crystal & space group & case & functional & mean isomer shift against InSb [mm/s] \\
\hline
Rh3PdSb2 (rhodium palladium antimonide) & Pmc2_1 & Sb-121 Moessbauer spectrometry & r2SCAN meta-GGA & 2.60 \\
Ba5Cd2Sb5F & Cmcm & Sb-121 Moessbauer spectrometry & r2SCAN+rVV10 & 0.65 \\
C6H18CoHgN4Sb2Se5 & P-1 & Sb-121 Moessbauer spectrometry & r2SCAN+rVV10 & -4.40 \\
Ca11AlSb9 (calcium aluminum antimonide) & Iba2 & Sb-121 Moessbauer spectrometry & r2SCAN+rVV10 & 1.04 \\
La2YScSb4 (lanthanum yttrium scandium antimonide) & P2/m & Sb-121 Moessbauer spectrometry & r2SCAN+rVV10 & 1.16 \\
La2SbS & P-3m1 & 121Sb Mössbauer spectrum & r2SCAN+rVV10 & 1.04 \\
MgPd4Sb2 (magnesium palladium antimonide) & P4/mmm & Sb-121 Moessbauer spectrometry & r2SCAN meta-GGA & 1.86 \\
CeFeSb2 (cerium iron antimonide) & C2/m & Sb-121 Moessbauer spectrometry & r2SCAN meta-GGA & 0.38 \\